Computed values

Task: estimate the r²SCAN+rVV10 result for wurtzite-type Al0.75Sc0.25N containing Zr at 6.25% of cation sites and charge-balancing cation vacancies at 2.08% of cation sites ((0001) monodomain film, in-plane biaxial strain +3%, a single quasi-random Al32Sc12Zr3N48 configuration) (remark: not checked against measurements; functionals disagree widely).
Answer: piezoelectric constant e33 6.95 C/m²

Q: What does HSE06-D3(BJ)//r²SCAN+rVV10 give for the reaction O-H* + Ru(chd)(CO)3 → O-Ru(CO)3(chd·H)* (Ru(chd)(CO)3 = tricarbonyl(1,3-cyclohexadiene)ruthenium) at a full inhibitor layer of (dimethylamino)trimethylsilane (bound by SiMe3(NMe2) + H* → SiC3H9* + C2H7N; 2.8 per nm²) on non-crystalline SiO2 with 4.1 surface OH groups per square nanometer (in-plane cell area 1.45 nm²) (remark: not checked against measurements; from a constrained structure, not a true saddle; one patch of a glass that a learned potential made; the slab has a lower form)?
A: The transition-state energy (relative to the separated reactants) is 4.37 eV, the activation barrier (from the adsorbed state) is 4.94 eV and the shift of the transition-state energy by the inhibitor (inhibited less uninhibited surface, each at its best site) is 4.51 eV.